Calculated properties

MACE-MPA-0 (machine-learned potential) gives RuAsTe (P21/c, #14) a lowest zone-center optical phonon frequency (negative if imaginary) of 88.42 cm⁻¹.

r2SCAN gives RbLiBr2 (R-3m) a lowest zone-center optical phonon frequency (negative if imaginary) of 68.23 cm⁻¹, an average ε_∞ of 2.789, a directionally averaged long-wavelength refractive index of 1.670 and a Δn (n_e − n_o) of 0.019.